With r2SCAN+rVV10, we obtain for P substituting for As (next to 1 Ga and 3 In) in In5GaN4As2 (P1) (1 in 4) a density of states within about 0.4 eV of the Fermi energy of 0.057 states/eV per atom.